rock-salt InTe(100)/tetragonal Ni3P(100) by r²SCAN+rVV10 -> work of separation 1.76 J/m², minimum interfacial distance 2.52 Å, work function of the film minus that of the substrate -0.38 eV
Cu3Au(111) on Ta2C(0001) (anti-CdI2 structure) by r²SCAN+rVV10 -> work of separation 4.26 J/m², Wad (capped at 2γ_metal) 3.26 J/m², angle of contact 0 degrees, interface distance d_int 2.23 Å
IrMo on amorphous HfSiO4 by r²SCAN with HSE06 band edges (remark: a learned potential made the glass; doubtful) -> Schottky barrier Φp 4.316 eV
a-Dy0.6Si0.4O1.24N0.31 on GaN by r2SCAN (remark: a learned potential made the glass) -> insulator density 6.321 g/cm^3, high-frequency dielectric constant of the insulator 3.589
N replacing P at the interface between In0.5Al0.5P and the In0.5Ga0.5P(001) substrate, 1.55 × 10¹⁴ atoms per square centimeter by r2SCAN -> ΔE_seg (In0.5Ga0.5P bulk → interface) -0.63 eV, ΔE_seg (In0.5Al0.5P bulk → interface) -0.01 eV, impurity energy difference (In0.5Al0.5P bulk minus In0.5Ga0.5P bulk) -0.62 eV, change in band lineup (In0.5Al0.5P minus In0.5Ga0.5P) 0.00 eV
zinc-blende BeTe(110)/tetragonal CuInS2(110) by r²SCAN+rVV10 with dielectric-dependent hybrid r²SCAN band edges -> VBM of the film relative to the substrate 0.29 eV
Tl(0001) on HfSiO4(101) (zircon structure) by r²SCAN+rVV10 -> interface distance d_int 2.63 Å
Al3Lu on amorphous SiO2 by r²SCAN with HSE06 band edges (remark: a learned potential made the glass; doubtful) -> Schottky barrier Φp 5.495 eV
a-Hf0.6Ge0.4O2 on 4H-SiC by r²SCAN with hybrid band edges (remark: a learned potential made the glass; this method failed a lab check: barrier for electrons) -> conduction-edge offset (insulator relative to the semiconductor) 0.646 eV
HfSi deposited on GaSb(110) by r²SCAN with HSE06 band edges (remark: this method failed a lab check: a barrier's change between two contacts on one III–V crystal; this method failed a lab check: a barrier's change between two nitrides or other such compounds on Si or Ge) -> Schottky barrier Φn 0.31 eV, Schottky barrier Φp 0.22 eV
crystalline Os/a-HfSiO4, with 7 O/nm² at the interface by r2SCAN (remark: a learned potential made the glass) -> separated-electrode WF 5.999 eV, unrelaxed W_sep 0.595 J/m²
cubic ScPd3(111)/hexagonal Ru(0001) by r²SCAN+rVV10 -> work of separation 4.51 J/m², minimum interfacial distance 2.76 Å, work function of the film minus that of the substrate -0.55 eV
Cd0.375Mg0.625Se/CdS0.0625Se0.9375 on GaSb(001) by HSE06 + SOC -> CBM of the second layer relative to the first layer -0.711 eV, VBM of the first layer relative to the second layer -0.368 eV, calculated band gap Eg of the first layer 2.491 eV, calculated band gap Eg of the second layer 1.412 eV
cubic LaPd3(111)/hexagonal Si3N4(10-10) by r²SCAN+rVV10 -> minimum interfacial distance 2.29 Å, potential step due to the interface dipole -1.70 eV
tetragonal BiOF(001)/orthorhombic NaAlF4(010) by r²SCAN+rVV10 -> work of separation 0.38 J/m², minimum interfacial distance 2.31 Å, potential step due to the interface dipole 0.15 eV
P-3m1 Nd2O3(0001) on P63/mmc MoSe2(0001) by r²SCAN+rVV10 -> work of separation 0.37 J/m², minimum interfacial distance 3.11 Å, potential step due to the interface dipole 0.02 eV
cubic CoSi2(110)/cubic SiC2N4(110) by r²SCAN+rVV10 -> minimum interfacial distance 1.90 Å, potential step due to the interface dipole 0.33 eV
Cmcm DyCl3(021) on P42/mnm NiF2(101) by r²SCAN+rVV10 -> work of separation 0.45 J/m², minimum interfacial distance 2.25 Å, potential step due to the interface dipole -0.44 eV
CaPd/a-Al2O3 by r²SCAN with HSE06 band edges (remark: a learned potential made the glass; doubtful) -> Schottky barrier Φp 5.038 eV
antifluorite Na2O(110)/monoclinic Sr2B2O5(001) by r²SCAN+rVV10 with HSE06 band edges -> VBM of the film relative to the substrate 1.15 eV, CBM of the film relative to the substrate -1.42 eV
MoPt2Si3 deposited on GaSb(001) by r²SCAN with HSE06 band edges (remark: this method failed its lab check) -> Schottky barrier Φn 0.36 eV, Schottky barrier Φp 0.18 eV
C15 YPt2(110) on top of cuprite Cu2O(110) by r²SCAN+rVV10 with HSE06 band edges (remark: this method failed a lab check: a barrier's change between two metals on one substrate) -> Schottky barrier Φn 0.46 eV, Schottky barrier Φp 1.50 eV
NiGa on c-BN(110) by r²SCAN with HSE06 band edges (remark: this method failed its lab check) -> Schottky barrier Φn 2.50 eV, Schottky barrier Φp 3.28 eV
Fm-3m LiH(100) on Pa-3 RuS2(100) by r²SCAN+rVV10 with HSE06 band edges -> VBM of the film relative to the substrate -0.35 eV, CBM of the film relative to the substrate 1.86 eV
crystalline HfNbN2 on amorphous Al2O3 with 4.5 O/nm² between them by r2SCAN (remark: a learned potential made the glass) -> separated-electrode WF 5.363 eV
tetragonal AlInAs2(100) [zincblende (110)]/cubic Ge(110) by HSE06 (remark: not checked against measurements) -> VBM of the film relative to the substrate -0.76 eV, CBM of the film relative to the substrate -0.06 eV
a-Ti0.8Hf0.2O2 on WS2 monolayer by dielectric-dependent PBE0 (remark: a learned potential made the glass; this method failed its lab check) -> calculated forbidden gap width of the dielectric 4.806 eV
α-AlAsO4(0001)/SiO2(101) (P4_12_12) by r²SCAN+rVV10 -> minimum interfacial distance 1.60 Å
Mo5Si3 on Ge(111) by r²SCAN with HSE06 band edges -> Schottky barrier Φn 0.66 eV, Schottky barrier Φp -0.01 eV
orthorhombic GeSe(001)/chalcopyrite AgAlTe2(101) by r²SCAN+rVV10 -> work of separation 0.30 J/m², minimum interfacial distance 2.58 Å, potential step due to the interface dipole -0.09 eV
amorphous Si0.7Y0.3O1.35N0.34 on GaN by dielectric-dependent PBE0 (remark: a learned potential made the glass) -> calculated forbidden gap width of the dielectric 6.222 eV
Pd2Si deposited on AlGaSb2(001) by r2SCAN -> interface energy per unit area 0.51 J/m²